DFT (r2SCAN) predicts that the (111) surface plane of L21 YPd₂Sn (top layer a half layer of Sn, then Pd) has a directionally averaged tensile surface stress of 1.1 N/m.
r²SCAN+U gives the (010) surface of Rb2NaMnO4 (P21/m) (ending in O over Rb2NaMnO2) an on-site magnetic moment μ of the outermost Mn atoms of 1.54 μ_B.
PBE0 gives Fe on Ga's site next to interstitial H in beta-Ga2O3 (C2/m) a pairing energy ((Fe_Ga–Hᵢ)[2+] formed from Fe_Ga[+] + Hᵢ[+], energy cost of separating the pair) of -0.31 eV, a pairing energy ((Fe_Ga–Hᵢ)[+] formed from Fe_Ga[0] + Hᵢ[+], energy cost of separating the pair) of 0.02 eV and a pairing energy ((Fe_Ga–Hᵢ)[0] formed from Fe_Ga[-] + Hᵢ[+], energy cost of separating the pair) of 0.70 eV.
r²SCAN+U gives the (001) surface plane of low-temperature 4H-SrMnO₃ (top layer a half layer of SrO, then O and Mn) a filled surface-state level above E_v of 0.76 eV, a surface LUMO depth below the bulk conduction band minimum of 0.31 eV and a directionally averaged tensile surface stress of -0.1 N/m.
r²SCAN+rVV10 with HSE06 band edges gives the Br_Se defect in Rb₄Th₂(P₂Se₆)₃ (#2) (Wyckoff position 2i (0.27, 0.03, 0.98), at the chemical potential limit that most favours the defect) an E_f(q = +1, E_F = E_VBM) of -0.09 eV, an E_f(q = 0, E_F = E_VBM) of 1.14 eV and an E_f(q = -1, E_F = E_VBM) of 2.15 eV.
hybrid DFT (HSE06) predicts that the (001) surface of Na(H3PO4)(HSO4) (P21) (ending in H over O, O and P, from the bulk band edges) has an IP of 8.23 eV.
hybrid DFT (HSE06) gives the (001) surface of orthorhombic LaScO3 (Pnma) (ending in 2 O over O, from the bulk band edges) an EA of 0.67 eV.
hybrid DFT (HSE06) predicts that the Hᵢ defect in GaAlP₂ (#115) has a (+/-) CTL above the VBM of 1.24 eV and a (+/-) CTL below the CBM of 1.05 eV.
DFT (r2SCAN) predicts that BaSbF₆ (#12) has an atomic volume of 24.6 A^3/atom.
DFT (r2SCAN) gives the (100) surface of Zr3Se (P42/n) (ending in Zr over Se) an E_surf of 1.65 J/m^2.
r²SCAN+rVV10 predicts that Sr2PdAl (R3m) has an enthalpy of formation of -0.47 eV per atom.
r²SCAN+rVV10 with HSE06 band edges predicts that the Sb_Ga defect in Ga₄AlSb₅ (#160) (3a (0, 0, 0), allowed μ_i giving the lowest defect ΔH_f) (remark: further charges may be stable) has a formation energy for E_F in the middle of the band gap of 1.47 eV.
DD-RSH-CAM predicts that the Fᵢ defect in 2H-WSe₂ has a (0/-) CTL above the VBM of 0.09 eV and a (0/-) CTL below the CBM of 1.43 eV.
r²SCAN+U predicts that the (01-11) surface plane of Fe₂ScF₉ (#164) (top layer a half layer of F, then Fe₂ScF₆) has a filled surface-state level above E_v of 1.66 eV, a surface LUMO depth below the bulk conduction band minimum of 0.35 eV and a directionally averaged tensile surface stress of 0.8 N/m.
r²SCAN+rVV10 with HSE06 band edges predicts that the V_H defect in C₁₉H₂₀O (#36) (8b (0.09, 0.03, 0.13), μ_i set by the competing phases the host would decompose into) has a formation energy for E_F in the middle of the band gap of 1.44 eV.
r²SCAN with HSE06 band edges predicts that the Liᵢ defect in Li₄SeO₅ (#15) (in the growth environment that most promotes this defect) (remark: further charges may be stable) has a formation energy for E_F in the middle of the band gap of 1.04 eV.
DFT (r2SCAN) gives the V_Se[0] defect in Sc₂SeS₂ (#71) (under selenium-rich conditions) a defect formation enthalpy ΔH_f of 4.05 eV.
r²SCAN+U predicts that the (011) surface of BaNd2NiO5 (Immm) (ending in half a plane of Ba over O) (remark: 4f levels left out) has a surface LUMO depth below the bulk conduction band minimum of 0.27 eV and a directionally averaged tensile surface stress of 0.7 N/m.
r²SCAN+rVV10 gives a random substitutional alloy of Sr₃Si₀.₁₂₅Ge₀.₈₇₅O (#62) an enthalpy of formation of -1.62 eV per atom.
DFT (r2SCAN) predicts that the (101) surface plane of TmPt₂Si₂ (#139) (top layer Tm, then Pt) has a work function φ of 2.74 eV.
r²SCAN with HSE06 band edges gives Al on Sc's site in ScAl3N4 (Cm) (remark: further charges may be stable; Its formation energy is below zero at every Fermi level, so either the crystal takes up this defect in bulk, or a competing phase that would limit it isn't listed) a zero-phonon line for electron capture in charge state +1 of 4.58 eV, a Franck–Condon shift for electron capture at charge +1 of 0.70 eV, a mean energy of the phonons coupled to electron capture by a center of charge +1 of 74 meV, a Huang–Rhys factor S (lower bound, electron capture, q = +1) of 9.4, a classical NMP barrier (e⁻ capture, initial charge state +1) of 5.38 eV and an emission peak energy for radiative electron capture in charge state +1 of 3.88 eV.
DFT (r2SCAN) gives the (101) surface plane of MoCr₂MnAl₂ (#99) (top layer MoCr, then 2 Al) a work function φ of 3.67 eV.
r²SCAN with HSE06 band edges predicts that CaBi₆V₄O₂₀ (#2) has a p-type doping limit above the VBM of 1.82 eV and a depth of the n-type pinning level below E_C of 0.83 eV.
r²SCAN with HSE06 band edges predicts that the Li_Zn defect in LiZn(CO₃)(OH) (#31) (remark: further charges may be stable) has a (0/-) CTL above the VBM of 2.16 eV and a (0/-) CTL below the CBM of 3.77 eV.